Calculated properties

According to r2SCAN, an In atom (neighbours O at 2.19, 2.20, 2.22, 2.24 and 2.32 Å; nearest metal Zn at 3.05 Å; 1.97 Å from the defect) with the most spin in its sphere at an O vacancy (charge +1; the missing O was bonded to 2 In and 1 Ga; nearest metals In at 2.0 Å, Ga at 2.0 Å, In at 2.1 Å, Ga at 3.3 Å and Zn at 3.5 Å) in amorphous InGaZnO4 generated with a cooling rate of 3 K/ps (remark: a learned potential made the glass; it may ionize in a larger cell; this form is never the stable one in HSE06) has a site-projected s spin magnetisation (PAW sphere) of 0.109 electrons, an α minus β p-electron population in the atom's PAW sphere of 0.058 electrons and an on-site d spin population (PAW sphere) of 0.005 electrons.